Simulation summary

ωB97X-D3(BJ) gives the SiH$_{3}$CH$_{3}$···SiH$_{2}$ reactant complex on the gas-phase insertion pathway to CH$_{3}$SiH$_{2}$SiH$_{3}$ (singlet) a Si–H distance (bond broken in the reaction) of 1.60 angstrom, a Mayer bond order of the Si–H bond broken in the reaction of 0.55, an interatomic distance for the Si-Si bond made in the reaction of 2.58 angstrom, a Mayer bond index for the Si-Si bond formed by the reaction of 0.52, a silicon–hydrogen distance for the bond that the reaction forms of 1.75 angstrom and a Mayer bond order of the new Si–H bond made by the reaction of 0.40.
r2SCAN ΔSCF on r2SCAN+rVV10 geometries predicts that a Si atom (in C2H8NOSi; bonded to H, O and N, and to O of the surface) of the adsorbed product of the step O-SiH(NMe2)2* + H2O → O-SiH(NMe2)(OH)* + HNMe2 (earlier: SiH(NMe2)3 binds at O-H and loses NMe2 as HNMe2) on hydroxylated α-cristobalite SiO$_{2}$(101) (single silanols, 4.9 OH/nm²) (coverage 0.61 per nm²) (remark: its lab check passed, but had no case like this; the product may have lower forms) has a Si 2p3/2 core-level binding energy (CLBE, from the surface's pre-adsorption vacuum level, aligned to one measured peak) of 107.57 eV, a XPS chemical shift of Si 2p3/2 from the substrate component of -1.07 eV, a Si 2p3/2 BE shift from the substrate line (initial-state part only) of -1.07 eV and a Si 2p3/2 final-state shift vs. the substrate line of 0.00 eV.
r2SCAN+rVV10 gives (cyclopentadienyl)tris(dimethylamido)hafnium adsorbed on a full inhibitor layer of benzotriazole (bound by benzotriazole → C6H4N3* + ½ H2; 4.7 per nm²) on bare Cu(111) surface (1.48 nm² cell) (remark: not checked against measurements) an energy of molecular adsorption, with negative values meaning bound of -0.65 eV.
r2SCAN + a Boltzmann size-effect model predicts that CrB-type YSi ((100) top surface, current along [001], single crystal with fully diffuse surfaces) (remark: not checked against measurements; its bulk resistivity comes from a calculation that missed its lab check) has a square-wire resistivity at 295 K and 5 nm linewidth of 20.3 uOhm cm, a square-wire resistivity at 295 K and 10 nm linewidth of 16.0 uOhm cm and a square-wire resistivity at 295 K and 20 nm linewidth of 13.8 uOhm cm.
ωB97M-V/SMD//B3LYP-D4 gives the second intermediate in the aqueous cleavage of the Al-O bond of Al(OH)2(H2O)-OSi(OH)3 (a cluster model of a silicate of Al) by oxalic acid (3 further explicit waters, etchant at 1 mol/L, a path on which the metal first binds the new group; at this point: with the bond whole and a new group other than water on the metal) an Al(central)–O(leaving) Wiberg index of 0.51, a charge of the central Al in Knizia's intrinsic atomic orbital scheme of 1.45 e and an IAO charge on the leaving O of -1.07 e.
transition-state theory on ωB97M(2)//PBE0-D3(BJ) gives the gas-phase reaction W(NEt2)6 + H2O → W(NEt2)5(OH) + HNEt2 (remark: not checked against measurements; the barrier from the reactants' complex may be much higher) a log10 of the pseudo-first-order rate coefficient (s⁻¹) at 200 °C under 100 Pa of the co-reactant of -23.5, a log10 of the pseudo-first-order rate coefficient (s⁻¹) at 300 °C under 100 Pa of the co-reactant of -19.1 and a log10 of the pseudo-first-order rate coefficient (s⁻¹) at 400 °C under 100 Pa of the co-reactant of -15.9.
r2SCAN+rVV10 on r2SCAN geometries predicts that interstitial Na in amorphous AlN (charge +1, Fermi level at mid-gap, mean over cells' lowest sites) (remark: not checked against measurements; a learned potential made the glass; the glass settled further in some cells) has an E$_{sol}$ (ref. bulk Na) of 0.02 eV and an insertion energy relative to an isolated Na atom of -1.11 eV.
r2SCAN+rVV10 gives the etch reaction LiF(s) + 2 CO(g) → LiF(CO)2(g) of bulk LiF (Fm-3m) a ΔE$_{rxn}$ per atom removed (overall reaction) of 2.26 eV.
rev-vdW-DF2 gives TiCl4 adsorbed on bare Pd(111) (coverage 0.95 per nm², intact) (remark: the same calculation in r2SCAN+rVV10 missed its lab check) an E$_{ads}$ (negative for stable adsorption) of -1.68 eV.
r2SCAN gives an O atom (bonded to 3 In and 1 Zn; 3.19 Å from the defect) at an O vacancy (charge +2; the missing O was bonded to 2 In, 1 Ga and 1 Zn; nearest metals Zn at 2.1 Å, In at 2.5 Å, In at 2.5 Å, Ga at 2.7 Å and In at 3.5 Å) in amorphous indium gallium zinc oxide with an atomic ratio of In:Ga:Zn = 3:1:1 (remark: such values missed their lab check; a learned potential made the glass; includes a lasting rearrangement of the glass) a ¹⁷O quadrupolar coupling constant C_Q of -2.41 MHz and an EFG tensor asymmetry of 0.51.
r2SCAN+rVV10 gives w-AlN:(Ca,O) with Ca substituting 8.33% of cations and O substituting 8.33% of anions (stress-free, one quasi-random Al44Ca4N44O4 cell) a mass density of 3.251 g cm⁻³, an effective polar phonon frequency for E ⊥ c of 641 cm⁻¹ and an effective polar phonon frequency parallel to c of 567 cm⁻¹.
one-shot HSE06 on r2SCAN+rVV10 orbitals and geometries predicts that a substrate-free Hf$_{0.5}$Zr$_{0.5}$O$_{2}$ film 6 cation layers thick, cut parallel to the (101) plane of the tetragonal P42/nmc crystal (indexed on a 3.6 × 3.6 × 5.2 Å cell, Hf and Zr in alternate planes, bare, doped with 1 La for Hf and 1 interstitial H per 45 Å² cell, dopants in the second cation layer) (remark: not checked against measurements; the doped film is only metastable) has an E$_{sol}$ vs. La$_{2}$O$_{3}$ (hexagonal, consumed), H$_{2}$O (consumed) and HfO$_{2}$ (monoclinic, released) of -0.235 eV per La.
B3LYP-D4/C-PCM with 12 explicit outer waters gives [SiF$_{4}$(H$_{2}$O)$_{2}$] in water (octahedral, singlet) an average first-shell Si–F distance of 1.684 angstrom, a ⟨r(Si–OH2)⟩ of 1.839 angstrom, a number of hydrogen bonds donated to outer-sphere water molecules of 4 and a number of H-bonds accepted by the solute from the outer waters of 4.
ωB97M-V//ωB97X-D3(BJ) gives the gas-phase dissociation GaF3(py) → GaF2(py) + F (py: pyridine) (remark: not checked against measurements) a BDE at 0 K of 5.63 eV.
r2SCAN gives a Ga atom (bonded to 4 O; 3.64 Å from the defect) at an O vacancy holding two H (charge +2; as one H on metal and a hydroxyl; the missing O was bonded to 2 In and 2 Zn; nearest metals In at 1.9 Å, In at 2.1 Å, Zn at 2.4 Å, Zn at 3.1 Å and Ga at 3.6 Å) in low-density a-InGaZnO$_{4}$ (ρ = 5.53 g/cm³) (remark: such values missed their lab check; a learned potential made the glass) a C_Q (e²qQ/h) of ⁷¹Ga of -24.2 MHz and an EFG tensor asymmetry of 0.39.
HSE06 on r2SCAN geometries predicts that an H atom (of a hydroxyl; nearest O at 1.060 and 1.33 Å; its O has Zn at 1.95 Å (which has 4 O), In at 2.21 Å (6 O), In at 2.21 Å (5 O)) at interstitial H (charge -1; as a hydroxyl; nearest metals Zn at 2.2 Å, In at 2.4 Å, Zn at 2.5 Å, In at 2.6 Å and Zn at 2.6 Å) in amorphous In-Zn oxide (In:Zn = 1:3) (remark: such values missed their lab check, which had only other elements; a learned potential made the glass; it may ionize in a larger cell; metals trap two of the electrons, and in HSE06 such forms are almost never as stable as charge +1; includes a lasting rearrangement of the glass) has a C_Q (e²qQ/h) of ²H of 0.091 MHz and an EFG tensor asymmetry of 0.15.
r2SCAN + Boltzmann transport with a constant mean free path gives Pu2C3-type Y$_{2}$C$_{3}$ (r2SCAN structure) (remark: this method missed its lab check; the bands' parts of the mean Hall coefficient nearly cancel, so unequal scattering could change even its sign) an ordinary Hall coefficient for ω$_{cτ}$ ≪ 1 at 295 K (R$_{H}$ < 0 for electrons) of 12.1 ×10⁻¹⁰ m³/C.
PBEsol predicts that Be-doped tetragonal (P42/nmc) Hf$_{0.5}$Zr$_{0.5}$O$_{2}$ with Be on 3.12% of cation sites and compensating vacancies on 1.56% of O sites (clamped to the polar phase's (111) plane at +2% biaxial strain, in its own lowest orientation, one quasi-random Zr16Hf15BeO63 cell) (remark: not checked against measurements; the tetragonal cell is distorted, and is tetragonal only on average) has a mean electronic dielectric constant of 5.22.
harmonic transition-state theory on RPBE//rev-vdW-DF2 gives the surface reaction *HCl → *Cl + *H on the Rh(111) surface already carrying 4.0 chlorine atoms per nm² (1.01 nm² cell) (remark: an adsorbed state may be short-lived; the saddle is mainly another motion than the bond's breaking; the reactant is unbound in this method, so this means little) a log10 k$_{fwd}$ (s⁻¹) at 200 °C of 12.8, a log10 k$_{fwd}$ (s⁻¹) at 300 °C of 12.9 and a log10 k$_{fwd}$ (s⁻¹) at 400 °C of 12.9.
HISS gives Ru on Zr's site in monoclinic ZrO2 (P21/c) (net spin 1 μB at charge -3 and 0 μB at charge -4, in a metastable form at charge -4) (remark: one charge is never the lowest (negative U); it has rearranged away from the named sites; such values missed their lab check) a Franck-Condon photoionization energy for electron release from charge -4 of 1.16 eV.
HSE06 on r2SCAN geometries gives an O atom (bonded to 3 In and 1 Ga; 2.94 Å from the defect) at an O vacancy holding one H (charge -1; as H on metal; the missing O was bonded to 3 In and 1 Ga; nearest metals In at 1.7 Å, Ga at 2.2 Å, In at 2.2 Å, Ga at 2.5 Å and Ga at 3.5 Å) in amorphous In-Ga oxide (In:Ga = 2:1) (remark: such values missed their lab check; a learned potential made the glass; metals trap two of the electrons, and in HSE06 such forms are almost never as stable as charge +1) a ¹⁷O quadrupolar coupling constant C_Q of 2.93 MHz.
DD-PBE0 predicts that substitutional F on the O site in amorphous Ga-Zn-O (Ga:Zn = 1:1) (at an O site originally bonded to Ga at 1.92 Å, Ga at 1.96 Å, Zn at 2.00 Å, Zn at 2.21 Å, Fermi level at the conduction band minimum, against ½F2 and ½O2) (remark: a learned potential made the glass; not checked against measurements; one site in one model; the ion has left its site, so it's more like an interstitial near a neutral vacancy) has a ΔE$_{f}$ (charge -1) of 0.24 eV.
ωB97M-V//ωB97X-D3(BJ) gives the gas-phase dissociative electron attachment e⁻ + HfF3(NH2) → HfF3 + NH2⁻ (remark: not checked against measurements) a reaction threshold energy from thermochemistry at 0 K of 4.00 eV.
harmonic transition-state theory on r2SCAN+rVV10//rev-vdW-DF2 predicts that Ti(HBr)(NH)* dissociation into Ti(NH)* and HBr* on the N/Ti-terminated TiN(100) surface (remark: the same calculation in rev-vdW-DF2 missed its lab check on barriers; freeing the products takes more than this barrier; a reactant or product has no intact minimum) has a log10 k$_{fwd}$ (s⁻¹) at 200 °C of 8.4, a log10 k$_{fwd}$ (s⁻¹) at 300 °C of 9.3 and a log10 k$_{fwd}$ (s⁻¹) at 400 °C of 9.9.